Simulation summary

With PET-MAD-S 1.6 (machine-learned potential), we obtain for ScIn2GaN4 (space group #156) a ΔE_f of -0.7 eV per atom.

Calculations on IrNiGe2 (space group Pmn21) with DFT-PBE yield a ΔE_f of -0.3 eV per atom.

Calculations on ReSTe (space group #187) with DFT-PBEsol (remark: doubtful: it includes the strain energy of another functional's geometry) yield a ΔE_f of 0.0 eV per atom.

With DFT-PBE, we obtain for WGe2 (tungsten digermanide) (space group #139) a ΔE_f of 0.1 eV per atom.

With RPBE, we obtain for CoNi3Si8 (space group #65) a ΔE_f of -0.3 eV per atom.

Calculations on perovskite-type Sc3BIn with PET-OMat-S (machine-learned potential) yield a ΔE_f of -0.4 eV per atom.

With DFT-PBEsol, we obtain for NaMgGa8 (space group #12) a ΔE_f of -0.1 eV per atom.

With DFT (LDA), we obtain for ScTaO4 (scandium tantalate) (space group #30) (remark: doubtful: it includes the strain energy of another functional's geometry) a ΔE_f of -3.6 eV per atom.

Calculations on half-Heusler AuMnSb with PET-OMat-S (machine-learned potential) (remark: not the ground state) yield a ΔE_f of 0.0 eV per atom.

With PET-MAD-S 1.6+D3(BJ) (machine-learned potential), we obtain for GaIn2PAs2 (space group #119) a ΔE_f of -0.4 eV per atom.

With SevenNet-l3i5 (machine-learned potential), we obtain for ScVNi2 (space group #123) a ΔE_f of -0.3 eV per atom.

With MACE-MPA-0 (machine-learned potential), we obtain for MnCoPt3Ni3 (space group P-4m2) a ΔE_f of -0.2 eV per atom.